First-principles data

HSE06 predicts that a Co dopant on a Si site (CoSi) in zinc blende Ge₀.₅Si₀.₅ (No. 216) (ordered model, charge q = 0, spin moment 1 μ_B) (remark: rough, as its electronic state depends on the k-points) has a d_NN(Co–Ge) of 2.38 angstrom, a k_stretch(Co–Ge) for the nearest Ge of 6.9 eV/Å², a Co–Ge distance (2nd to 4th nearest Ge atoms) of 2.40 angstrom and a Co–Ge stretching force constant for the 2nd to 4th nearest Ge atoms of 5.1 eV/Å².